First-principles data

Calculations on N at an interstitial site in GaAs (charge 0, C2v symmetry, atom: the defect's N, with 1 As and 2 Ga as neighbours) with DFT (r2SCAN) yield a highest single-atom vibrational wavenumber with all other atoms frozen of 721 cm⁻¹, a single-atom vibrational frequency along the axis of intermediate stiffness with all other atoms frozen of 656 cm⁻¹ and a lowest vibrational wavenumber from the single-atom partial Hessian (all other atoms frozen) of 141 cm⁻¹.

Calculations on an O atom (bonded to 4 In at 2.11 to 2.54 Å) in amorphous mixed oxide of indium, gallium and zinc in the atomic proportions 4:1:1 (defect-free, quenched sample 5) with HSE06 on r2SCAN geometries (remark: such values missed their lab check; a learned potential made the glass) yield a ¹⁷O C_Q of 3.57 MHz.

With HSE06 at r2SCAN's lattice, we obtain for P at the Al position in alpha-Al₂O₃ (charge -4, C1 symmetry, atom: the defect's P, with 2 O and 2 Al as neighbours) a highest single-atom vibrational wavenumber with all other atoms frozen of 479 cm⁻¹.

Calculations on the gas-phase protolysis Ti(NH2)2Br2 + NH3 → Ti(NH2)3Br + HBr with transition-state theory with Eckart tunneling on CCSD(T)//ωB97X-D3(BJ) (remark: the same calculation in ωB97M-V missed its lab check on rates; its basis overbinds saddles with such heavy atoms, so the barrier is probably too low) yield a log10 of the bimolecular rate constant in cm³/(molecule·s) at 100 °C (high-pressure limit) of -21.9, a log10 of the bimolecular rate constant in cm³/(molecule·s) at 200 °C (high-pressure limit) of -20.1, a log10 of the bimolecular rate constant in cm³/(molecule·s) at 300 °C (high-pressure limit) of -18.9 and a log10 of the bimolecular rate constant in cm³/(molecule·s) at 400 °C (high-pressure limit) of -18.0.